With PBEsol, we obtain for the Tiᵢ defect in w-aluminium nitride (net charge: +2, number of unpaired electrons: 2) a separation between the titanium atom and each of its 2 nearest aluminum atoms of 2.35 Å, a force constant k of the Ti–Al stretch (2 nearest Al atoms) of 10.0 eV/Å², a Ti–Al distance (3rd nearest Al atom) of 2.41 Å, a Ti–Al stretching force constant for the 3rd nearest Al atom of 8.9 eV/Å², a d(Ti–N) for the 6th nearest N atom of 2.45 Å and a Ti–N stretching force constant for the 6th nearest N atom of -0.5 eV/Å².